First-principles data

TiPd2In (space group Fm-3m), (110) surface plane, 4.5 Å film by PET-OMat-S (machine-learned potential) => E_surf 1.12 J m-2
BaMg2O3 (space group Immm), (100) surface plane, 8.9 Å film by r2SCAN meta-GGA => E_surf 1.38 J m-2
ScNi2B2C (space group I4/mmm), (100) surface, 8.4 Å film by r²SCAN+rVV10 => E_surf 2.82 J m-2
Ti4TaFe5 (space group P4/mmm), (110) surface plane, 4.2 Å film by SevenNet-0 (machine-learned potential) => E_surf 2.09 J m-2
Hf3Rh2PdGaAl2 (space group Amm2), (010) surface, 12.4 Å film by DFT (PBEsol) => E_surf 2.39 J m-2
V2Ru (space group P-3m1), (0001) surface plane, 13.3 Å film by DFT (PBEsol) => E_surf 3.08 J m-2
Mg3Hf3Zr (space group P63/m), (0001) surface plane, 4.9 Å film by r2SCAN meta-GGA => E_surf 1.29 J m-2
AgCuNiSn (space group Ama2), (100) surface plane, 8.7 Å film by HSEsol (remark: doubtful: it includes the strain energy of another functional's geometry) => E_surf 1.19 J m-2
ordered SrS0.2Se0.8 (space group I4/mmm), (100) surface plane, 4.4 Å film by rMS-RPBEl (remark: doubtful: it includes the strain energy of another functional's geometry) => E_surf 0.55 J m-2
Mg2Cd3S2Se3 (space group Cm), (010) surface, 8.4 Å film by HSE06 hybrid DFT => E_surf 0.40 J m-2
La6Co2Pd (space group P-31m), (11-20) surface plane, 3.5 Å film by HSE12s (remark: doubtful: it includes the strain energy of another functional's geometry) => E_surf 0.83 J m-2
PdAuSb2 (space group P-3m1), (10-10) surface plane, 7.4 Å film by MS-B86bl (remark: doubtful: it includes the strain energy of another functional's geometry) => E_surf 0.52 J m-2
Hf2ZrSiC4 (space group P3m1), (11-20) surface plane, 8.7 Å film by PET-OMat-S (machine-learned potential) => E_surf 1.48 J m-2
NaAcTe2 (space group R-3m), (11-20) surface plane, 7.1 Å film by r2SCAN meta-GGA => E_surf 0.65 J m-2
MnAuAg (space group I4mm), (110) surface plane, 4.7 Å film by HSEsol (remark: doubtful: it includes the strain energy of another functional's geometry) => E_surf 1.08 J m-2
K2NiF4-type Ca2SiO4 (space group I4/mmm), (100) surface plane, 8.9 Å film by r²SCAN+D3(BJ) => E_surf 1.63 J m-2
NaCl-type PuBi, (110) surface plane, 6.7 Å film by PET-OMat-S (machine-learned potential) (remark: not the ground state) => E_surf 0.77 J m-2
SrHOI (space group P63mc), (11-20) surface plane, 4.2 Å film by MACE-MPA-0 (machine-learned potential) => E_surf 0.30 J m-2
Ba3Sr2In4 (space group P-3m1), (10-11) surface plane, 9.2 Å film by DFT (PBEsol) => E_surf 0.57 J m-2
Pd7Cu5 (space group C2/m), (100) surface, 7.2 Å film by r²SCAN+SOC (remark: doubtful: it includes the strain energy of another functional's geometry) => E_surf 1.70 J m-2
pyrite PdN2 (space group Pa-3), (001) surface plane, 12.1 Å film by HISS (remark: doubtful: it includes the strain energy of another functional's geometry) => E_surf -3.52 J m-2
Co4Ni3 (space group Immm), (100) surface plane, 3.6 Å film by SevenNet-l3i5 (machine-learned potential) => E_surf 2.49 J m-2
ordered In0.25Al0.75As0.25Sb0.75 (space group Cm), (010) surface plane, 6.5 Å film by DFT-LDA (remark: doubtful: it includes the strain energy of another functional's geometry) => E_surf 0.68 J m-2
ZrSnO4 (space group I-4m2), (100) surface plane, 9.9 Å film by DFT-LDA (remark: doubtful: it includes the strain energy of another functional's geometry) => E_surf 1.34 J m-2
sigma-Ni2P2O7, (010) surface plane, 9.8 Å film by DFT (PBEsol) (remark: not the ground state) => E_surf 0.63 J m-2
Ti2WCu (space group P4/mmm), (110) surface plane, 6.7 Å film by PET-OMAD-S (machine-learned potential) => E_surf 2.22 J m-2
Ti2In2N (space group R-3m), (11-20) surface plane, 6.2 Å film by SevenNet-0 (machine-learned potential) => E_surf 1.08 J m-2
Ca5ZnO6 (space group C2/m), (010) surface plane, 10.0 Å film by vdW-DF3-opt2 (remark: doubtful: it includes the strain energy of another functional's geometry) => E_surf 1.57 J m-2
NiWO4 (space group P21/c), (010) surface plane, 7.0 Å film by DFT (PBEsol) => E_surf 0.88 J m-2
MoPtPdNi (space group P4mm), (110) surface plane, 7.7 Å film by HISS+SOC (remark: doubtful: it includes the strain energy of another functional's geometry) => E_surf 2.36 J m-2
MgRuNiAl (space group F-43m), (110) surface, 16.8 Å film by optB88-vdW (remark: doubtful: it includes the strain energy of another functional's geometry) => E_surf 1.99 J m-2
ZrNbGa (space group P4/nmm), (100) surface plane, 9.6 Å film by DFT (PBEsol) => E_surf 2.29 J m-2